Calculated properties

With SevenNet-0 (machine-learned potential), we obtain for Li8BC7 [Fmm2] (close pair) an E_int of the pair (< 0 for attraction) of -0.158 eV.
With PET-OMAD-S (machine-learned potential), we obtain for ordered Mg0.2Cd0.4Zn0.4Te0.1S0.9 [R3m] (pair arrangement: intermediate) (remark: doubtful: the cells may differ in a second way, such as a distortion that only some of them made, so their differences needn't come from the stated change) an E_int of the pair (< 0 for attraction) of -0.969 eV.
Calculations on Si6ON7 [Pm] (pair arrangement: intermediate) with r2SCAN meta-GGA (remark: doubtful: it includes the strain energy of another functional's geometry) yield an E_int of the pair (< 0 for attraction) of -2.048 eV.
With r2SCAN meta-GGA, we obtain for Si7P [Amm2] (middle pair) an E_int of the pair (< 0 for attraction) of 0.081 eV.
Calculations on the bismuth antimonide Bi7Sb [R-3m] (dopants on mutually distant sites) with DFT-LDA (remark: doubtful: it includes the strain energy of another functional's geometry) yield an E_int of the pair (< 0 for attraction) of -0.006 eV.
Calculations on Sn2Pt2SbS7 [Cm] (near configuration) with MACE-MPA-0+D3(BJ) (machine-learned potential) yield an E_int of the pair (< 0 for attraction) of 1.077 eV.
With CHGNet 0.3.0 (machine-learned potential), we obtain for Si8Ge7S [R3m] (dopants on mutually distant sites) an E_int of the pair (< 0 for attraction) of 0.038 eV.
With DFT (PBEsol), we obtain for Nb8As5P2Se [P1] (near configuration) (remark: doubtful: it includes the strain energy of another functional's geometry) an E_int of the pair (< 0 for attraction) of 0.057 eV.
With WC, we obtain for a sheet of BC15 (middle pair) (remark: doubtful: it includes the strain energy of another functional's geometry) an E_int of the pair (< 0 for attraction) of 0.023 eV.
With DFT-LDA, we obtain for Al7SnSe6S2 [P3m1] (close pair) (remark: doubtful: it includes the strain energy of another functional's geometry) an E_int of the pair (< 0 for attraction) of 0.198 eV.
With DFT (PBE), we obtain for Ga5AlSiAs5 [R3] (pair arrangement: intermediate) an E_int of the pair (< 0 for attraction) of -0.082 eV.
Calculations on the Ni-Pt compound NiPt7 [Fmmm] (near configuration) with MEAM (force field) yield an E_int of the pair (< 0 for attraction) of 0.073 eV.